Calculations on LiF in Fm-3m with r²SCAN0 yield a TO phonon at Γ of 328 cm⁻¹. When it is measured, the zone-centre TO phonon is 306 cm⁻¹ (295 K, main oscillator of two-oscillator fit, infrared reflectivity oscillator fit).